Computed values

[HSE06 on r2SCAN geometries] amorphous In-Zn oxide (In:Zn = 1:5), Zn atom (bonded to 4 O; 2.84 Å from the defect) at interstitial H (charge -1; as a hydroxyl; nearest metals Zn at 2.3 Å, Zn at 2.5 Å, Zn at 2.5 Å, Zn at 2.5 Å and In at 2.8 Å) (remark: such values missed their lab check; a learned potential made the glass; it may ionize in a larger cell; metals trap two of the electrons, and in HSE06 such forms are almost never as stable as charge +1; includes a lasting rearrangement of the glass): quadrupole coupling C_Q of ⁶⁷Zn = 25.0 MHz
[LAK on r2SCAN geometries] amorphous indium gallium zinc oxide with an atomic ratio of In:Ga:Zn = 2:1:3, Zn atom (bonded to 4 O at 1.92 to 2.02 Å), non-defective cell, melt-quench realization 3 (remark: such values missed their lab check; a learned potential made the glass): quadrupole coupling C_Q of ⁶⁷Zn = 17.8 MHz
[HSE06 on r2SCAN geometries] amorphous gallium zinc oxide with an atomic Ga:Zn ratio of 2:1, Zn atom (bonded to 4 O; 3.76 Å from the defect) at an O vacancy holding one H (charge +1; as H on metal; the missing O was bonded to 3 Ga; nearest metals Ga at 1.8 Å, Ga at 1.9 Å, Ga at 2.9 Å, Ga at 3.5 Å and Zn at 3.5 Å) (remark: such values missed their lab check; a learned potential made the glass): quadrupole coupling C_Q of ⁶⁷Zn = -32.0 MHz
[r²SCAN] amorphous indium zinc oxide with an atomic In:Zn ratio of 1:3, Zn atom (bonded to 4 O; 3.56 Å from the defect) at an O vacancy holding one H (charge +1; as H on metal; the missing O was bonded to 2 In and 2 Zn; nearest metals Zn at 1.9 Å, Zn at 2.2 Å, In at 2.4 Å, In at 2.4 Å and Zn at 3.1 Å) (remark: such values missed their lab check; a learned potential made the glass): quadrupole coupling C_Q of ⁶⁷Zn = -17.6 MHz, field-gradient asymmetry η = 0.37
[LAK on r2SCAN geometries] amorphous indium gallium zinc oxide with an atomic ratio of In:Ga:Zn = 1:1:2, Zn atom (neighbours O at 1.94, 1.99 and 2.03 Å; H at 1.67 Å; nearest metal Zn at 2.69 Å; 1.67 Å from the defect) at an O vacancy with one H 2.1 Å away (charge -1; as H on metal; the missing O was bonded to 1 Ga and 3 Zn; the metals nearest to the vacant site are Ga at 1.5 Å, Zn at 1.7 Å, Zn at 1.8 Å, Zn at 2.0 Å and Zn at 3.3 Å) (remark: such values missed their lab check; a learned potential made the glass; it may ionize in a larger cell; metals trap two of the electrons, and in HSE06 such forms are almost never as stable as charge +1): quadrupole coupling C_Q of ⁶⁷Zn = 11.0 MHz, field-gradient asymmetry η = 0.77
[HSE06 on r2SCAN geometries] amorphous Ga-Zn oxide (Ga:Zn = 1:5), Zn atom (bonded to 4 O; 2.82 Å from the defect) at an O vacancy (charge 0; the missing O was bonded to 1 Ga and 3 Zn; nearest metals Ga at 1.5 Å, Zn at 1.6 Å, Zn at 2.7 Å, Zn at 2.8 Å and Zn at 3.1 Å) (remark: such values missed their lab check; a learned potential made the glass): quadrupole coupling C_Q of ⁶⁷Zn = -28.5 MHz
[r²SCAN] amorphous indium gallium zinc oxide with an atomic ratio of In:Ga:Zn = 1:3:6, Zn atom (bonded to 4 O; 3.49 Å from the defect) at an O vacancy (charge 0; the missing O was bonded to 1 Ga and 3 Zn; nearest metals Zn at 1.5 Å, Ga at 1.6 Å, Zn at 2.0 Å, Zn at 2.7 Å and Zn at 3.5 Å) (remark: such values missed their lab check; a learned potential made the glass): quadrupole coupling C_Q of ⁶⁷Zn = 24.1 MHz, field-gradient asymmetry η = 0.72
[r²SCAN] amorphous indium zinc oxide with an atomic In:Zn ratio of 1:1, Zn atom (bonded to 4 O; 3.52 Å from the defect) at an O vacancy with one H 2.2 Å away (charge -1; as H on metal; the missing O was bonded to 2 In and 1 Zn; the metals nearest to the vacant site are Zn at 1.7 Å, In at 1.7 Å, In at 1.9 Å, Zn at 3.1 Å and Zn at 3.5 Å) (remark: such values missed their lab check; a learned potential made the glass; it may ionize in a larger cell; metals trap two of the electrons, and in HSE06 such forms are almost never as stable as charge +1): quadrupole coupling C_Q of ⁶⁷Zn = 43.7 MHz, field-gradient asymmetry η = 0.33
[LAK on r2SCAN geometries] amorphous indium zinc oxide with an atomic In:Zn ratio of 1:2, Zn atom (bonded to 4 O; 2.90 Å from the defect) at an O vacancy (charge +2; the missing O was bonded to 1 In and 3 Zn; nearest metals Zn at 1.9 Å, Zn at 2.3 Å, In at 2.3 Å, Zn at 2.6 Å and Zn at 2.9 Å) (remark: such values missed their lab check; a learned potential made the glass): quadrupole coupling C_Q of ⁶⁷Zn = 12.8 MHz
[LAK on r2SCAN geometries] amorphous Ga-Zn oxide (Ga:Zn = 1:2), Zn atom (with a share of the trapped electrons; neighbours O at 1.92, 2.02 and 2.26 Å; nearest metal Ga at 2.38 Å; 4.93 Å from the defect) at an O vacancy holding one H (charge -1; as H on metal; the missing O was bonded to 1 Ga and 2 Zn; nearest metals Zn at 1.3 Å, Zn at 2.0 Å, Ga at 2.7 Å, Ga at 3.2 Å and Ga at 3.4 Å) (remark: such values missed their lab check; a learned potential made the glass; metals trap two of the electrons, and in HSE06 such forms are almost never as stable as charge +1): quadrupole coupling C_Q of ⁶⁷Zn = 33.7 MHz, field-gradient asymmetry η = 0.85
[LAK on r2SCAN geometries] amorphous Ga-Zn oxide (Ga:Zn = 1:1), Zn atom (bonded to 3 O and 1 H; to 4 O without the defect; 1.72 Å from the defect) at interstitial H (charge -1; as H on metal; nearest metals Zn at 1.7 Å, Zn at 1.7 Å, Zn at 3.2 Å, Ga at 3.3 Å and Ga at 3.3 Å) (remark: such values missed their lab check; a learned potential made the glass; usually not the lowest form at this charge): quadrupole coupling C_Q of ⁶⁷Zn = -10.4 MHz
[HSE06 on r2SCAN geometries] amorphous indium gallium zinc oxide with an atomic ratio of In:Ga:Zn = 1:2:1, Zn atom (bonded to 4 O; 3.83 Å from the defect) at interstitial H (charge -1; as H on metal; nearest metals Ga at 1.7 Å, In at 2.1 Å, Zn at 3.5 Å, Ga at 3.6 Å and Ga at 3.8 Å) (remark: such values missed their lab check; a learned potential made the glass; usually not the lowest form at this charge; includes a lasting rearrangement of the glass): quadrupole coupling C_Q of ⁶⁷Zn = 27.4 MHz
[LAK on r2SCAN geometries] amorphous indium gallium zinc oxide with an atomic ratio of In:Ga:Zn = 5:1:6, Zn atom (bonded to 4 O at 1.90 to 2.19 Å), non-defective cell, melt-quench realization 5 (remark: such values missed their lab check; a learned potential made the glass; the sign means little, as η is near 1): quadrupole coupling C_Q of ⁶⁷Zn = 26.5 MHz
[r²SCAN] amorphous In-Ga-Zn oxide (In:Ga:Zn = 1:3:2), Zn atom (bonded to 4 O and 1 H; to 5 O without the defect; 1.85 Å from the defect) at an O vacancy with one H 3.9 Å away (charge -1; as H on metal; the missing O was bonded to 1 Ga and 3 Zn; the metals nearest to the vacant site are Ga at 1.6 Å, Zn at 1.6 Å, Ga at 2.0 Å, Ga at 3.2 Å and Ga at 3.3 Å) (remark: such values missed their lab check; a learned potential made the glass; it may ionize in a larger cell; metals trap two of the electrons, and in HSE06 such forms are almost never as stable as charge +1): quadrupole coupling C_Q of ⁶⁷Zn = -27.1 MHz, field-gradient asymmetry η = 0.42
[LAK on r2SCAN geometries] amorphous indium zinc oxide with an atomic In:Zn ratio of 2:1, Zn atom (bonded to 4 O; 3.49 Å from the defect) at interstitial H (charge -1; as a hydroxyl; nearest metals In at 2.6 Å, In at 2.8 Å, In at 2.8 Å, In at 2.8 Å and In at 3.2 Å) (remark: such values missed their lab check; a learned potential made the glass; it may ionize in a larger cell; metals trap two of the electrons, and in HSE06 such forms are almost never as stable as charge +1; includes a lasting rearrangement of the glass): quadrupole coupling C_Q of ⁶⁷Zn = 27.6 MHz
[LAK on r2SCAN geometries] amorphous indium gallium zinc oxide with an atomic ratio of In:Ga:Zn = 2:3:1, Zn atom (bonded to 4 O; 2.24 Å from the defect) at an O vacancy holding one H (charge +1; as H on metal; the missing O was bonded to 1 In, 2 Ga and 1 Zn; nearest metals Ga at 1.8 Å, Zn at 2.2 Å, In at 2.4 Å, Ga at 3.1 Å and Zn at 3.5 Å) (remark: such values missed their lab check; a learned potential made the glass; includes a lasting rearrangement of the glass): quadrupole coupling C_Q of ⁶⁷Zn = 20.4 MHz